Calculated properties

crystal  symmetry  method  average volume per atom [A^3/atom]
Zn₄MgTe₂Se₃  No. 8  DFT (PBEsol)  25.3